{"formula": "grain-boundary diffusion of C along the Σ11 (113)[1-10] symmetric tilt boundary of fcc Ir", "xc": "RPBE", "remark": "the same calculation in r2SCAN missed its lab check", "C_i migration barrier, [1-10] direction [eV]": 0.95, "C_i migration barrier, [33-2] direction [eV]": 1.07}
{"formula": "carbon diffusion along the Σ=13 (510)[001] symmetric tilt boundary of body-centred cubic Mo", "xc": "DFT (r2SCAN)", "remark": "this method missed its lab check", "C_i migration barrier, [001] direction [eV]": 1.56, "C_i migration barrier, [1-50] direction [eV]": 3.11}